The (100) surface of SrCu2Sb2 [P4/nmm] (4.5 Å film) was studied in optB88-vdW (remark: doubtful: it includes the strain energy of another functional's geometry), where its surface energy σ equals 0.62 J/m^2.